r²SCAN gives the Ti3SnO (310) surface (space group Pm-3m, No. 221) a workfunction of 3.6 eV. r²SCAN predicts that the (112) surface of MnGa3 (space group P42/mnm) has a workfunction of 4.3 eV.